According to HSE06 on r2SCAN geometries, an In atom (bonded to 5 O; 3.29 Å from the defect) at interstitial H (charge -1; as a hydroxyl; nearest metals Zn at 2.4 Å, Zn at 2.5 Å, Ga at 2.5 Å, Zn at 2.9 Å and Zn at 3.1 Å) in amorphous InGaZnO4 (cooled at 270 K/ps) (remark: such values missed their lab check, which had only other elements; a learned potential made the glass; metals trap two of the electrons, and in HSE06 such forms are almost never as stable as charge +1) has a QCC C_Q for In-115 of 235 MHz.